Formula & Space group & Case & measured & Method & Remark & Result \\
\hline
CdAlSbSe & R3m & -3.6% biaxial strain parallel to (0001) & - & PBEsol0 & - & calculated band gap 1.57 eV \\
CaGe$_{3}$S$_{4}$ & Pm & ε$_{biax}$ = +2.4% in the (010) plane, all other strains zero & - & rVV10 & - & mean distance to the nearest neighbour 2.583 Å; shortest distance from Ge to its first shell of neighbours 2.531 Å; longest distance from Ge to its first shell of neighbours 3.219 Å \\
SnPt$_{2}$S$_{2}$Se$_{4}$ & C2/m & - & - & rVV10 & - & lowest optical phonon at the zone centre (negative if imaginary) 69.07 cm⁻¹ \\
Si$_{3}$CO$_{8}$ & P1 & - & - & r2SCAN meta-GGA & - & mean electronic relative permittivity 2.178; long-wavelength refractive index (mean over directions) 1.476 \\
YSc$_{2}$In$_{3}$TeS$_{5}$ & Cm & - & - & DFT (PBEsol) & doubtful & static dielectric constant 29.0 \\
Ga$_{5}$PBi$_{2}$Sb$_{2}$ & R3m & - & - & WC & doubtful: it includes the strain energy of another functional's geometry & formation energy -0.04 eV/atom \\
Al$_{2}$Se$_{2}$Te & I4$_{1}$md & uniaxial strain ε = -1.5% along [100] & - & PET-OMAD-S (machine-learned potential) & - & energy relative to the unstrained cell 1.167 meV/atom; uniaxial stress, positive in tension -0.880 GPa \\
MgSnO$_{3}$ & C2/m & - & MgSnO3 (phase not stated): static permittivity 33 (ceramic, 293 K, at 1 MHz) & r2SCAN meta-GGA & - & static dielectric constant 11.6 \\
In3Al2N3As2 & R3m & - & - & HISS & - & volume 17.6 Å³/atom \\
PdMn$_{3}$B$_{2}$ & Fmm2 & - & - & MACE-MPA-0 (machine-learned potential) & without LO-TO splitting & highest zone-center phonon frequency 472 cm-1 \\
Ni$_{2}$Sn$_{3}$ & P6$_{3}$/mmc & - & - & DFT-LDA & - & volume 17.9 Å³/atom \\
ordered Zr$_{2}$Ge$_{0.5}$Si$_{0.5}$ & I422 & -4.5% biaxial strain parallel to (100) & - & MS-B86bl & - & calculated band gap 0.00 eV \\
HfZrZnIn & I4/mmm & pressurized to 10 GPa & - & DFT (PBEsol) & - & lowest optical phonon at the zone centre (negative if imaginary) 84.15 cm⁻¹ \\
LuIrCoIn & F$\bar{4}$3m & - & - & optB86b-vdW & without LO-TO splitting & highest zone-center phonon frequency 175 cm-1 \\
rhombohedral Ba₂AuN & R3m, #160 & - & - & WC & - & mean electron effective mass 0.22 m_e \\
MgSO$_{4}$ & Cmcm & - & - & r2SCAN meta-GGA & - & lowest optical phonon at the zone centre (negative if imaginary) 105.8 cm⁻¹ \\